DFT results

HISS gives AlGa3Si2O10 (Pnn2) (remark: doubtful: it includes the strain energy of another functional's geometry) an energy of mixing from Al2SiO5 and Ga2SiO5 in the Pnnm structure of 3.000 meV/atom.

hybrid DFT (HSE06) gives Al3Ga5Si4O20 (P1, triclinic) (remark: doubtful: it includes the strain energy of another functional's geometry) an energy of mixing from Al2SiO5 and Ga2SiO5 in the Pnnm structure of 4.185 meV/atom.